Calculated properties

formula, space group, case, theory, remark, result
interstitial nitrogen at the commensurate interface between Ru(0001) and silicon-terminated CoSi2(111), -, "0.86 nm² of interface per solute atom, supercell with 7:13 surface cells, rotation angle 5.2°, in-plane strains in Ru of 2% and 2%", DFT (r2SCAN), "this method missed its lab check; an idealized interface, with no sites tried inside the Ru; the conductor would break within itself first", Rice-Wang change in the work of separation per solute atom (negative if embrittling) (solute on the CoSi2 fracture surface) -0.31 eV; change in the work of separation per area (solute on the CoSi2 fracture surface) -0.06 J/m²
gas-phase reaction Ga(NEtMe)3 + H2S → Ga(NEtMe)2(SH) + HNEtMe, -, -, transition-state theory on ωB97M(2)//PBE0-D3(BJ), not checked against measurements; the reactants first form a complex; the barrier from the reactants' complex may be much higher, log10 of the rate per molecule in s⁻¹ under 100 Pa of the co-reactant (200 °C) 1.6; log10 of the rate per molecule in s⁻¹ under 100 Pa of the co-reactant (300 °C) 1.6; log10 of the rate per molecule in s⁻¹ under 100 Pa of the co-reactant (400 °C) 1.5
"Ru(EtCp)2 adsorbed on hydroxylated α-Al2O3(0001), with 15.3 bridging OH per nm²", -, "coverage 0.73 per nm², intact", HSE06-D3//r2SCAN+rVV10, not checked against measurements, adsorption energy (negative if bound) -1.15 eV
rutile TiO2 codoped with 1 Al_Ti and 1 F_O per 8 f.u., -, "(101) epilayer commensurately strained on SnO2, most stable atomic arrangement identified, sp. gr. P1", r2SCAN+rVV10, not checked against measurements; for one orientation of the dopants, share of O in the valence band edge 0.95; share of Ti in the conduction band edge 0.95; share of O in the conduction band edge 0.05
gas-phase reaction PtMe2(cod) + HF → PtMeF(cod) + CH4, -, "cod: 1,5-cyclooctadiene", r2SCAN-D4//PBE0-D3(BJ), not checked against measurements, reaction enthalpy at 298 K -61.4 kJ/mol
a-SiO2 (F coverage: 4.1 nm⁻²), -, "tricarbonyl(trimethylenemethane)ruthenium adsorbed, surface cell area 1.45 nm², p = 10 Pa", transition-state theory on r2SCAN+rVV10, not checked against measurements; one patch of a glass that a learned potential made; the slab has a lower form, "log10 of the equilibrium fractional coverage by the intact molecule, ignoring reactions (250 °C) -7.4"
beta-Si3N4, -, "silicon monovacancy neighboring oxygen in an interstitial position (V_Si–O_i), charge -3, spin 1/2, about Cs symmetry, nucleus: Si with 4 N at 1.72 to 1.74 Å, 4.1 Å from the atom with the most spin, mean of 2 alike", hybrid DFT (HSE06), -, net spin on the atom (in its Voronoi cell) 0.001 electrons
the reaction cyclo[CH2CH2CHCHCH]* → CpH* + H* on Rh(211), -, -, RPBE//rev-vdW-DF2, -, activation barrier from the adsorbed reactant 0.36 eV
dissociative electron capture by gaseous CrO2Cl to give CrO2 + Cl⁻, -, -, r2SCAN-D4//ωB97X-D3(BJ), not checked against measurements; the double hybrid and the other functionals disagree, thermochemical threshold energy at 0 K 0.51 eV
Σ17 (410)[001] symmetric tilt grain boundary in rutile TiO2, -, -, hybrid DFT (HSE06), not checked against measurements; may depend on the cell's size, grain boundary energy 1.057 J/m²
4H-SiC, P63mc, "cobalt dopant on a silicon site (CoSi), at a hexagonal (h) Si lattice site, total spin moment 4 μB in the -1 charge state and 3 μB in the -2 charge state", hybrid DFT (HSE06), "the spin is unsure; such barriers missed their lab check, and real ones can be far lower", classical capture barrier from the configuration-coordinate curves (electron capture at charge -1) 1.08 eV; Marcus capture barrier (electron capture at charge -1) 1.00 eV; Marcus capture barrier (hole capture at charge -2) 2.43 eV
"hydroxylated monoclinic HfO2(-111) surface (2.3 terminal OH/nm², 2.3 bridging OH/nm²)", -, "surface Hf atom (bonded to 6 O, and to O of the adsorbate; 1.5 Å below the adsorbate-free surface's top heavy atom) beside intact adsorbed Hf(MeCp)2Me(OMe), 0.76 nm⁻² coverage", r2SCAN on r2SCAN+rVV10 geometries, -, "Bader charge of Hf (ground state) 2.68 e; Bader charge of Hf (with the core hole, counting its charge) 2.81 e"
gaseous RhOI2, -, name: diiodooxorhodium, ωB97X-D3(BJ), -, zero-point energy 0.116 eV
CHOH(ads) → COH(ads) + H(ads) on RhAl(110) with mixed Al/Rh termination, -, -, RPBE//rev-vdW-DF2, not checked against measurements, reaction energy (each species adsorbed separately) -0.14 eV
first intermediate in the aqueous oxidation of the Ge-Si bond of GeH(SiH3)(OH)-SiH3 (a cluster model of SiGe) by H2O2, -, "3 further explicit waters, etchant at 1 mol/L, multistep oxidation; at this point: with the bond whole", ωB97M-V/SMD//B3LYP-D4, -, Ge-Si Wiberg bond order (bond to the leaving group) 0.34; intrinsic atomic orbital charge on the central Ge 0.12 e; intrinsic atomic orbital charge on the leaving Si 0.87 e
amorphous InGaZnO_x (In/Ga/Zn molar ratio 2/2/1), -, "28 Ga atoms, quenched structure 1, no defects", LAK on r2SCAN geometries, such values missed their lab check; a learned potential made the glass, mean size of the quadrupole coupling C_Q of ⁷¹Ga (over all) 16.8 MHz; mean size of the quadrupole coupling C_Q of ⁷¹Ga (over the 21 bonded to 4 O) 16.5 MHz; mean size of the quadrupole coupling C_Q of ⁷¹Ga (over the 7 bonded to 5 O) 17.6 MHz
amorphous InGaZnO4 generated with a cooling rate of 3 K/ps, -, "Ga atom (bonded to 5 O; 3.50 Å from the defect) at an O vacancy (charge 0; the missing O was bonded to 1 In, 1 Ga and 1 Zn; nearest metals Ga at 1.5 Å, Zn at 1.8 Å, In at 1.8 Å, In at 3.4 Å and Zn at 3.4 Å)", LAK on r2SCAN geometries, such values missed their lab check; a learned potential made the glass, quadrupole coupling C_Q of ⁷¹Ga 22.0 MHz
gaseous ZnEt(OMe2), -, name: (dimethyl ether)(ethyl)zinc, ωB97M-V//ωB97X-D3(BJ), not checked against measurements, adiabatic ionization energy 5.10 eV
the reaction tmeda* → CH3N(CH3)CH2CHN(CH3)CH3* + H* on Ni(111), -, tmeda: tetramethylethylenediamine, harmonic transition-state theory on r2SCAN+rVV10//rev-vdW-DF2, the same calculation in rev-vdW-DF2 missed its lab check on barriers, "log10 of the forward rate constant in s⁻¹ (200 °C) 7.9; log10 of the forward rate constant in s⁻¹ (300 °C) 9.0; log10 of the forward rate constant in s⁻¹ (400 °C) 9.8; log10 of the backward rate constant in s⁻¹ (300 °C, per site at unit coverages) 6.2; log10 of the reaction probability per collision from the gas (300 °C) 0.0"
"bare Mo(110) vs. amorphous Si3N4 (4.3 nm⁻² NH2, 4.3 nm⁻² NH)", -, "initial uptake of Mo(CO)6 after the inhibitor pyridine (100 Pa; a layer with a one-molecule gap in each cell wherever it stays), under 10 Pa of precursor", transition-state theory on r2SCAN+rVV10 (no better than guessing on published processes), "this method missed its lab check on sticking probabilities; first steps on ideal surfaces, not a film's selectivity; one patch of a glass that a learned potential made; the slab has a lower form; this approach missed its lab check on selectivity; uptake on Mo(110) is rough", log10 of the uptake rate on Mo(110) over that on Si3N4 (150 °C) 11.7; log10 of the uptake rate on Mo(110) over that on Si3N4 (250 °C) 9.7; log10 of the uptake rate on Mo(110) over that on Si3N4 (350 °C) 8.0
bare Mo(110), -, "reaction MoOF4 → MoOF3* + F* at a full inhibitor layer of acetylacetone (enol) (bound by Hacac → C5H7O2* + ½ H2; 3.3 per nm²), 1.54 nm² cell, gas at 10 Pa", transition-state theory on rev-vdW-DF2//r2SCAN+rVV10, "not checked against measurements; each molecule is taken to wait as the bound ion; from a constrained structure, not a true saddle; other bonds change too; the adsorbed precursor is ionized, so this holds only at about one per cell; the top may be a constrained point on the way into the layer; with estimated vibrations", "Arrhenius activation energy of the reaction from the adsorbed state (400 °C) 1.90 eV; log10 of the rate constant of the reaction from the adsorbed state in s⁻¹ (400 °C) -1.9; log10 of the forward rate per site in s⁻¹, ignoring the reverse reaction (400 °C) -6.6"
amorphous InGaZnO_x (In/Ga/Zn molar ratio 1/2/1), -, "O atom (bonded to 3 Ga; 3.35 Å from the defect) at interstitial H (charge -1; as a hydroxyl; nearest metals Zn at 2.3 Å, Ga at 2.4 Å, Zn at 2.9 Å, In at 2.9 Å and Ga at 3.0 Å)", HSE06 on r2SCAN geometries, "such values missed their lab check; a learned potential made the glass; metals trap two of the electrons, and in HSE06 such forms are almost never as stable as charge +1; includes a lasting rearrangement of the glass", quadrupole coupling C_Q of ¹⁷O 5.40 MHz
2H-phase WSe2 (P63/mmc) with 4.17% Re-for-W substitution (dopant concentration 6.7×10²⁰ cm⁻³), -, "bulk layered crystal, periodic array of neutral dopants, at the undoped r2SCAN+rVV10 lattice, site symmetry mm2, no spin-orbit coupling", TASK on r2SCAN+rVV10 geometries, "not checked against measurements; another form is close in energy, and other methods may prefer it", share of the conduction band edge on Re 7.2 %; spin splitting of the conduction band edge (minority minus majority) -0.081 eV
ZrOs2, P63/mmc, r2SCAN structure, HSE06 + Boltzmann transport with a constant mean free path, the same calculation in r2SCAN missed its lab check, ordinary weak-field Hall coefficient at 295 K (negative if electron-like) (field along a) -0.094 ×10⁻¹⁰ m³/C; ordinary weak-field Hall coefficient at 295 K (negative if electron-like) (field along c) -4.87 ×10⁻¹⁰ m³/C; ordinary weak-field Hall coefficient at 295 K (negative if electron-like) (averaged over directions) -1.69 ×10⁻¹⁰ m³/C
ZnO (P63mc) with Sr on 6.25% of the Zn sites (2.6×10²¹ cm⁻³), -, "periodic array of neutral dopants, at the undoped r2SCAN lattice, no spin-orbit coupling", HSE06 on r2SCAN geometries, not checked against measurements, shift of the valence band edge on doping (aligned at the host's cores) 0.044 eV; spectral weight kept by the valence band edge 82 %; share of the valence band edge on Sr 0.5 %; shift of the conduction band edge on doping (aligned at the host's cores) 0.145 eV; spectral weight kept by the conduction band edge 90 %; share of the conduction band edge on Sr 1.5 %
amorphous InGaZnO_x (In/Ga/Zn molar ratio 3/1/1), -, "O atom (bonded to 2 In and 1 Zn; 2.73 Å from the defect) at an O vacancy holding one H (charge +1; as H on metal; the missing O was bonded to 2 In and 2 Zn; nearest metals Zn at 2.0 Å, In at 2.1 Å, In at 2.4 Å, Zn at 2.6 Å and Zn at 3.1 Å)", DFT (r2SCAN), "not checked against measurements; a learned potential made the glass; without the cell's charged background, about 0.2 eV higher per unit of positive charge; with the core hole its sign may differ", initial-state O 1s binding-energy shift (relative to its element's mean in the defect-free film) -0.43 eV; initial-state O 1s binding-energy shift (relative to the same atom without the defect) 0.10 eV
the aqueous cleavage of the Si-O bond of SiF3-OSi(OH)3 (a cluster model of SiO2) by water (helped by H3PO4), -, "3 further explicit waters, etchant at 1 mol/L, associative path", ωB97M-V/SMD//B3LYP-D4, this method missed its lab check, "Gibbs energy barrier at 25 °C (largest rise from the reactants or any minimum reached first) 39.8 kJ/mol; log10 of the Eyring rate per bond in s⁻¹ (25 °C, 1 mol/L of etchant) 5.8; log10 of the second-order Eyring rate constant per bond in L mol⁻¹ s⁻¹ (25 °C, dilute limit) 5.8"
MoP, P-6m2, Co on Mo's site, RPBE on r2SCAN geometries, not checked against measurements, solution energy (against bulk Co and bulk Mo) 1.44 eV
Ir, Fm-3m, "free-standing 1.11 nm thick (111) film, 5 atomic layers, with 7.8 O atoms/nm² adsorbed in an ordered layer on the top face, 300 K, current along [10-1]", PBEsol + non-self-consistent spin-orbit coupling on rescaled r2SCAN geometries, not checked against measurements, ballistic conductance per width 18.6 G₀/nm; ballistic conductance per cross-sectional area 1.30 ×10¹⁵ S/m²; ratio to the bulk's ballistic conductance per area 0.669; ratio to the bulk's conductivity (at the same constant relaxation time) 0.416; ratio to the clean film's ballistic conductance (along the same crystal direction) 0.733
baddeleyite (ZrO2), -, "chlorine dopant on an oxygen site neighboring an oxygen monovacancy (ClO–VO), q = +3, 3-fold coordinated O site, host O–Zr bond lengths 2.05–2.16 Å", DFT (r2SCAN), such values missed their lab check, "initial-state O 1s binding-energy shift from the perfect crystal (one atom 2.4 Å from the defect's centre) 0.87 eV; initial-state O 1s binding-energy shift from the perfect crystal (one atom 2.6 Å from the defect's centre) 0.67 eV; initial-state O 1s binding-energy shift from the perfect crystal (one atom 2.7 Å from the defect's centre) 0.45 eV; initial-state O 1s binding-energy shift from the perfect crystal (one atom 3.0 Å from the defect's centre, the lower in value of 2 sorts there) 0.39 eV; initial-state O 1s binding-energy shift from the perfect crystal (one atom 3.0 Å from the defect's centre, the higher in value of 2 sorts there) 0.89 eV; initial-state O 1s binding-energy shift from the perfect crystal (one atom 3.2 Å from the defect's centre) 0.39 eV"
amorphous In-Ga mixed oxide with a molar In-to-Ga ratio of 1:5, -, "Ga atom (bonded to 4 O; 3.71 Å from the defect) at an O vacancy holding one H (charge -1; as H on metal; the missing O was bonded to 3 Ga; nearest metals Ga at 1.9 Å, Ga at 2.0 Å, Ga at 2.6 Å, Ga at 3.2 Å and Ga at 3.4 Å)", HSE06 on r2SCAN geometries, "such values missed their lab check; a learned potential made the glass; metals trap two of the electrons, and in HSE06 such forms are almost never as stable as charge +1", quadrupole coupling C_Q of ⁷¹Ga -16.3 MHz
"wurtzite Zn0.67Mg0.33O doped with Sc (4.17% of cation sites), charge-compensated by cation vacancies (2.08% of cation sites)", -, "unstressed single-domain crystal, disorder represented by a single Zn29Mg16Sc2O48 quasirandom cell", DFT (r2SCAN), the same calculation in r2SCAN+rVV10 missed its lab check, piezoelectric constant d31 -9.4 pm/V; piezoelectric constant d15 -9.0 pm/V